Simulation summary

1. NbPt in P2/m: DFT-r2SCAN density of states within about 0.2 eV of the Fermi level 0.533 states/eV per atom
2. SrCuZn2In in Imm2: AM05 density of states within about 0.2 eV of the Fermi level 0.524 states/eV per atom
3. Ta2CoAl3 in R-3m, under 10 GPa: DFT-r2SCAN density of states within about 0.2 eV of the Fermi level 0.712 states/eV per atom, Drude plasma energy (mean over directions) 3.566 eV, Drude plasma energy (in the basal plane) 3.466 eV, Drude plasma energy (along c) 3.757 eV, resistivity times mean free path, ρλ (mean over directions) 13.51 10⁻¹⁶ Ω m², resistivity times mean free path, ρλ (in the basal plane) 14.37 10⁻¹⁶ Ω m²
4. Ge2MnSe4 in R-3m, under 1 GPa: DFT (LDA) density of states within about 0.2 eV of the Fermi level 0.466 states/eV per atom, spin polarisation near the Fermi level 29.92 %, largest spin moment on one atom 3.468 μB
5. ScZrRhCu in F-43m, (001)-plane biaxial strain: +2.25%: HISS density of states within about 0.2 eV of the Fermi level 0.548 states/eV per atom, mean Fermi velocity 5.113 10⁵ m/s, energy relative to the unstrained cell 11.49 meV/atom, mean in-plane stress, positive in tension 4.729 GPa
6. Os2B3 in P63/mmc: DFT-PBEsol density of states within about 0.2 eV of the Fermi level 0.188 states/eV per atom, shear modulus (Hill average) 214.7 GPa, Young's modulus (Hill average) 538.3 GPa, elastic constant C11 562.7 GPa, elastic constant C12 212.9 GPa, elastic constant C13 219.1 GPa
7. Ta3Ru4Cu in Pmmm: r2SCAN+SOC density of states within about 0.2 eV of the Fermi level 0.292 states/eV per atom
8. BaCu2P4 in I4/mmm: DFT-r2SCAN density of states within about 0.2 eV of the Fermi level 0.318 states/eV per atom
9. HfTaSe2Te2 in P2/m: DFT (LDA) density of states within about 0.2 eV of the Fermi level 0.458 states/eV per atom
10. Zn2LaSi2 in P4/mmm: WC density of states within about 0.2 eV of the Fermi level 0.312 states/eV per atom
11. HfTiCN in R3m, in the unit cell of VTiCN: DFT-PBEsol density of states within about 0.2 eV of the Fermi level 0.246 states/eV per atom, mean Fermi velocity 7.790 10⁵ m/s, Drude plasma energy (mean over directions) 6.988 eV, Drude plasma energy (in the basal plane) 6.878 eV, Drude plasma energy (along c) 7.203 eV, resistivity times mean free path, ρλ (mean over directions) 8.466 10⁻¹⁶ Ω m²
12. BaAu2Bi2 in P21/m, in the unit cell of BaAu2Sb2: DFT-r2SCAN density of states within about 0.2 eV of the Fermi level 0.318 states/eV per atom
13. TiWVC3 in P3m1, (10-10)-plane biaxial strain: +0.5%: TPSS density of states within about 0.2 eV of the Fermi level 0.485 states/eV per atom
14. TaTi3Mo4 in Pmmm: LDA (VWN) density of states within about 0.2 eV of the Fermi level 1.497 states/eV per atom
15. ScMnNi4 in F-43m: HSE03 density of states within about 0.2 eV of the Fermi level 0.422 states/eV per atom, spin polarisation near the Fermi level -46.04 %, largest spin moment on one atom 4.347 μB
16. LaOs2Al2B in P4/mmm: HISS density of states within about 0.2 eV of the Fermi level 0.264 states/eV per atom
17. Sr2AgCd in Amm2, in the unit cell of Sr2AgZn: DFT-PBEsol density of states within about 0.2 eV of the Fermi level 0.652 states/eV per atom, mean Fermi velocity 4.243 10⁵ m/s
18. Co2NbSi2 in I4/mmm, +2.4% biaxial strain parallel to (100), zero out-of-plane strain: DFT-r2SCAN density of states within about 0.2 eV of the Fermi level 0.475 states/eV per atom, energy relative to the unstrained cell 22.20 meV/atom, mean in-plane stress, positive in tension 11.12 GPa
19. ErPt5 in P6/mmm: WC (remark: doubtful) density of states within about 0.2 eV of the Fermi level 1.365 states/eV per atom
20. ZrTaNb2 in Fm-3m: DFT-HSE06 density of states within about 0.2 eV of the Fermi level 1.274 states/eV per atom, mean Fermi velocity 5.550 10⁵ m/s
21. W2VSi2 in P4/mbm: DFT-PBEsol density of states within about 0.2 eV of the Fermi level 0.797 states/eV per atom, shear modulus (Hill average) 102.7 GPa, Young's modulus (Hill average) 269.9 GPa, elastic constant C11 333.5 GPa, elastic constant C12 177.2 GPa, elastic constant C13 210.0 GPa
22. BaRhZn2 in R3m, in the unit cell of BaRhCu2: SOGGA11 density of states within about 0.2 eV of the Fermi level 0.493 states/eV per atom, mean Fermi velocity 4.320 10⁵ m/s
23. Y4P3Se in I4/mmm: DFT-r2SCAN density of states within about 0.2 eV of the Fermi level 0.204 states/eV per atom
24. HfPt2Ga in P63/mmc: SCAN density of states within about 0.2 eV of the Fermi level 0.367 states/eV per atom
25. Ca2CuO3 in Immm, under uniaxial strain of -3% in the [100] direction: LDA (VWN) density of states within about 0.2 eV of the Fermi level 0.119 states/eV per atom
26. WRu3N4 in P3m1: optB88-vdW density of states within about 0.2 eV of the Fermi level 0.580 states/eV per atom
27. Ta2W2Ir in I4/mmm: DFT (LDA) density of states within about 0.2 eV of the Fermi level 0.743 states/eV per atom
28. Pb4CGe3 in P-4m2, (001)-plane biaxial strain: -3%: DFT-r2SCAN density of states within about 0.2 eV of the Fermi level 0.208 states/eV per atom, energy relative to the unstrained cell 11.03 meV/atom, mean in-plane stress, positive in tension -2.140 GPa
29. IrO2 in P42/mnm, +1% uniaxial strain along [100]: revTPSS density of states within about 0.2 eV of the Fermi level 0.501 states/eV per atom, energy relative to the unstrained cell 0.260 meV/atom, uniaxial stress, positive in tension 0.845 GPa
30. Zr4CN3 in R-3m: vdW-DF-cx density of states within about 0.2 eV of the Fermi level 0.308 states/eV per atom
31. ordered EuGa0.5Al0.5 in R3m: rVV10+SOC density of states within about 0.2 eV of the Fermi level 2.890 states/eV per atom, largest spin moment on one atom 6.605 μB, largest orbital moment on one atom, in size 0.404 μB
32. Hf4CN3 in P-3m1: DFT-r2SCAN density of states within about 0.2 eV of the Fermi level 0.223 states/eV per atom